First-principles data

crystal & case & functional & remark & result \\
\hline
CH₂CH₂OH on CH₂CHCH₂-precovered Ru(0001) (2.9 CH₂CHCH₂/nm²) & periodic surface cell of 1.02 square nanometres & optB88-vdW//rev-vdW-DF2 & the same calculation in rev-vdW-DF2 missed its lab check on clean surfaces & formation energy taking CH₄(g), H₂O(g) and H₂(g) as reference states 1.44 eV; ΔE_ads relative to the clean surface (positive = weaker adsorption) 0.22 eV \\
ring fragment cyclo[C(CH₃)N(CH₃)SiN(CH₃)] on Ni/Si-terminated NiSi(010), axes b < a < c & - & RPBE//rev-vdW-DF2 & the same calculation in rev-vdW-DF2 missed its lab check & formation energy ΔE_f with respect to gaseous CH₄, NH₃, SiH₄ and H₂ 5.24 eV \\
atomic Si adsorbed on Si-terminated NiSi2(111) precovered with 15.6 Si per nm² & periodic surface cell of 1.15 square nanometres & rev-vdW-DF2 & this method missed its lab check on clean surfaces; the surface itself rearranges & E_f (vs. SiH₄(g), H₂(g)) 0.73 eV; ΔE_ads relative to the clean surface (positive = weaker adsorption) 0.86 eV \\
F_O in low-density a-InGaZnO₄ (4.75 g/cm³) & mean over sites, Fermi level at the conduction band minimum, against ½F₂ and ½O₂ & HSE06 (relaxed in HSE06) & a learned potential made the glass; not checked against measurements; some of its traps are shallow in r2SCAN, and may ionise in a larger cell & E^f (q = -1) -0.12 eV \\
interstitial O near the interface of amorphous Hf0.5Zr0.5O2 on amorphous SiO2 & 1.2 Å into the amorphous Hf0.5Zr0.5O2 from interface 1, bonded to 3 Zr at charge +1, bonded to 3 Zr at charge -2, Fermi level at the VBM of amorphous Hf0.5Zr0.5O2, against O2 molecules & HISS & one site in one model; includes a wider rearrangement of the stack; the defect moves or rebonds away from this site; not converged with the cell's size; not checked against measurements & defect formation energy E_f for q = +1 0.70 eV; defect formation energy E_f for q = 0 1.26 eV \\
Al₂O₃/GaN(0001) with Ga_Al near the interface & 3.1 Å into the amorphous Al2O3 from interface 2, the N face, (000-1), of GaN against Al2O3, at a site bonded to 4 O, Fermi level at the VBM of GaN, against α-Ga and fcc Al & HISS & one site in one model; a hybrid's energy for a metal is a doubtful reference; not checked against measurements & defect formation energy E_f for q = 0 3.30 eV \\
SiH3SiH2SiH2 adsorbed on Ru/Si-terminated CsCl-type RuSi(110) precovered with 12.3 O per nm² & 0.97 nm² cell & rev-vdW-DF2 & this method missed its lab check on clean surfaces; the surface itself rearranges; the layer rearranges into a lower form than its reference; the search may have missed a lower arrangement of the layer; may include a further rebuilding of the surface & E_f (vs. SiH₄(g), H₂(g)) -0.22 eV \\
O monovacancy near the interface of Al₂O₃-capped, As-terminated GaAs(001) & 2.2 Å into the amorphous Al2O3 from interface 1, the upper As-terminated (001) face of GaAs against Al2O3, at a site bonded to 4 Al, Fermi level at the VBM of GaAs, against O2 molecules & r2SCAN meta-GGA & one site in one model; includes a wider rearrangement of the stack; not converged with the cell's size; not checked against measurements & defect formation energy E_f for q = 0 6.33 eV \\
SiH₂Cl on Ni-terminated δ-Ni₂Si(100) (b < a < c setting) with 13.4 Si nm⁻² preadsorbed & periodic surface cell of 1.05 square nanometres & r2SCAN+rVV10//rev-vdW-DF2 & the same calculation in rev-vdW-DF2 missed its lab check on clean surfaces; the surface itself rearranges & formation energy taking SiH₄(g), HCl(g) and H₂(g) as reference states -2.06 eV; ΔE_ads relative to the clean surface (positive = weaker adsorption) 1.00 eV \\
gallium vacancy near the interface of SiO₂ with the two polar faces of Al₀.₂₅Ga₀.₇₅N & 1.2 Å into the Al0.25Ga0.75N from interface 2, the N face, (000-1), of Al0.25Ga0.75N against SiO2, at a site bonded to 4 N, Fermi level at the VBM of Al0.25Ga0.75N, against α-Ga & r2SCAN meta-GGA & one site in one model; the defect moves or rebonds away from this site; not converged with the cell's size; an unsure charge correction; not checked against measurements & defect formation energy E_f for q = -3 10.48 eV \\
fluorine substituting for oxygen in amorphous gallium zinc oxide with Ga:Zn = 5:1 & O site with O–Ga bonds of 1.84, 1.88 and 1.90 Å before defect formation, ε_F at the CBM, μ = ½E(F₂) and ½E(O₂) & HISS & a learned potential made the glass; not checked against measurements; one site in one model; includes a lasting rearrangement of the glass & E^f (q = -1) 0.04 eV \\
CH₂CH₂I adsorbate on Ir(111) with a preadsorbed Me-amd density of 2.5 nm⁻² & 1.61 nm² cell, Me-amd: N,N'-dimethylacetamidinate & RPBE//rev-vdW-DF2 & the same calculation in rev-vdW-DF2 missed its lab check on clean surfaces & formation energy taking CH₄(g), HI(g) and H₂(g) as reference states 2.32 eV \\